DFT results

the S + Mn system (two neutral atoms in free space) (stationary S atom bombarded by Mn at the stated lab energy, classical treatment, repulsive wall only, lowest state found) was studied in scalar-relativistic r2SCAN (remark: not checked against measurements), where its stopping cross section due to elastic nuclear collisions at 271 eV equals 378 eV Å², its stopping cross section due to elastic nuclear collisions at 814 eV equals 685 eV Å², its stopping cross section due to elastic nuclear collisions at 2714 eV equals 1130 eV Å² and its stopping cross section due to elastic nuclear collisions at 8141 eV equals 1560 eV Å².

the Ne + Sr system (two neutral atoms in free space) (stationary Sr atom bombarded by Ne at the stated lab energy, classical treatment, repulsive wall only, lowest state found) was studied in scalar-relativistic r2SCAN (remark: not checked against measurements), where its stopping cross section due to elastic nuclear collisions at 123 eV equals 118 eV Å², its stopping cross section due to elastic nuclear collisions at 369 eV equals 201 eV Å², its stopping cross section due to elastic nuclear collisions at 1230 eV equals 331 eV Å² and its stopping cross section due to elastic nuclear collisions at 3691 eV equals 445 eV Å².

an isolated Tl⁰–Tl⁰ atom pair (lowest electronic state found, classical scattering by the repulsive part of the potential, Tl striking Tl at rest, by laboratory energy) was studied in scalar-relativistic r2SCAN (remark: not checked against measurements), where its stopping cross section due to elastic nuclear collisions at 200 eV equals 632 eV Å², its stopping cross section due to elastic nuclear collisions at 600 eV equals 1270 eV Å², its stopping cross section due to elastic nuclear collisions at 2000 eV equals 2480 eV Å² and its stopping cross section due to elastic nuclear collisions at 6000 eV equals 4290 eV Å².

the C + Ti system (two neutral atoms in free space) (stationary Ti atom bombarded by C at the stated lab energy, classical treatment, repulsive wall only, lowest state found) was studied in scalar-relativistic r2SCAN (remark: not checked against measurements), where its stopping cross section due to elastic nuclear collisions at 125 eV equals 75.6 eV Å², its stopping cross section due to elastic nuclear collisions at 375 eV equals 132 eV Å², its stopping cross section due to elastic nuclear collisions at 1251 eV equals 190 eV Å² and its stopping cross section due to elastic nuclear collisions at 3753 eV equals 226 eV Å².

Within scalar-relativistic r2SCAN, the B + S system (two neutral atoms in free space) (stationary S atom bombarded by B at the stated lab energy, classical treatment, repulsive wall only, lowest state found) (remark: not checked against measurements) is found to have a stopping cross section due to elastic nuclear collisions at 134 eV of 94.3 eV Å², a stopping cross section due to elastic nuclear collisions at 401 eV of 137 eV Å², a stopping cross section due to elastic nuclear collisions at 1337 eV of 183 eV Å² and a stopping cross section due to elastic nuclear collisions at 4012 eV of 196 eV Å².

an isolated pair of neutral Zr and Nb atoms (lowest electronic state found, classical scattering by the repulsive part of the potential, Zr striking Nb at rest, by laboratory energy) was studied in scalar-relativistic r2SCAN (remark: not checked against measurements), where its stopping cross section due to elastic nuclear collisions at 198 eV equals 455 eV Å², its stopping cross section due to elastic nuclear collisions at 595 eV equals 902 eV Å², its stopping cross section due to elastic nuclear collisions at 1982 eV equals 1680 eV Å² and its stopping cross section due to elastic nuclear collisions at 5946 eV equals 2610 eV Å².

Within scalar-relativistic r2SCAN, the B + Sr system (two neutral atoms in free space) (stationary Sr atom bombarded by B at the stated lab energy, classical treatment, repulsive wall only, lowest state found) (remark: not checked against measurements) is found to have a stopping cross section due to elastic nuclear collisions at 112 eV of 55.3 eV Å², a stopping cross section due to elastic nuclear collisions at 337 eV of 89.4 eV Å², a stopping cross section due to elastic nuclear collisions at 1123 eV of 130 eV Å² and a stopping cross section due to elastic nuclear collisions at 3370 eV of 159 eV Å².

Within scalar-relativistic r2SCAN, the In + Te system (two neutral atoms in free space) (stationary In atom bombarded by Te at the stated lab energy, classical treatment, repulsive wall only, lowest state found) (remark: not checked against measurements) is found to have a stopping cross section due to elastic nuclear collisions at 211 eV of 582 eV Å², a stopping cross section due to elastic nuclear collisions at 633 eV of 1150 eV Å², a stopping cross section due to elastic nuclear collisions at 2111 eV of 2180 eV Å² and a stopping cross section due to elastic nuclear collisions at 6334 eV of 3520 eV Å².